Formula	Case	Method	Mean bond length from Ga to the ligand's phenolic O [Å]	Average Ga–Ow bond distance [Å]	Count of donated hydrogen bonds to outer-sphere water	Total number of HBs accepted from the outer solvating waters
[Ga(C6H4O2)2(H2O)]⁻ anion in water	trigonal bipyramidal, singlet, ligand bound by 4 phenolic O; ligand, in any protonation state: catecholate	B3LYP-D4/C-PCM with 12 explicit outer waters	1.944	1.936	2	7